{"formula": "CdHgSTe", "sg": "P3m1", "xc": "PW91", "bulk modulus [GPa]": 45}
{"formula": "Be3CdS2Te2", "sg": "R3m", "case": "on the lattice of Be3ZnS2Te2", "xc": "PBE", "bulk modulus [GPa]": 79}
{"formula": "Zn2Sc2AlGaO8", "sg": "Pm", "xc": "MACE-MPA-0 (machine-learned potential)", "bulk modulus [GPa]": 163}
{"formula": "CdHgSeTe", "sg": "P3m1", "xc": "MACE-MPA-0 (machine-learned potential)", "bulk modulus [GPa]": 36}
{"formula": "L12 NbCo3", "xc": "PBE", "bulk modulus [GPa]": 236}
{"formula": "Li4NiF7", "sg": "F-43m", "xc": "SevenNet-0 (machine-learned potential)", "bulk modulus [GPa]": 45}
{"formula": "CoPtPdRu", "sg": "Pmmm", "xc": "PET-OMat-S (machine-learned potential)", "bulk modulus [GPa]": 204}
{"formula": "HfZrGe2O8", "sg": "I-4m2", "xc": "MACE-MPA-0 (machine-learned potential)", "bulk modulus [GPa]": 194}
{"formula": "ZrNbSi4", "sg": "F222", "xc": "PET-OMat-S (machine-learned potential)", "bulk modulus [GPa]": 143}
{"formula": "TiNiAl2", "sg": "Pmc21", "xc": "PET-OMat-S (machine-learned potential)", "bulk modulus [GPa]": 121}
{"formula": "FeCu", "sg": "R-3m", "xc": "EAM (force field)", "bulk modulus [GPa]": 134}
{"formula": "ordered PbSe0.125Te0.875", "sg": "C2/m", "xc": "PET-MAD-S 1.6 (machine-learned potential)", "bulk modulus [GPa]": 39}